Calculations on a Be dopant on a Si site next to an O interstitial in 4H-SiC (4H phase, q = -2, Si lattice site with 4 Si–C distances of 1.89–1.90 Å) with r2SCAN (remark: such values missed their lab check) yield an initial-state C 1s binding-energy shift from the perfect crystal (mean over 2 atoms 3.2 Å from the defect's centre) of -0.79 eV, an initial-state Si 2p binding-energy shift from the perfect crystal (one atom 3.3 Å from the defect's centre) of -1.18 eV and an initial-state Si 2p binding-energy shift from the perfect crystal (mean over 2 atoms 3.5 Å from the defect's centre) of -0.91 eV.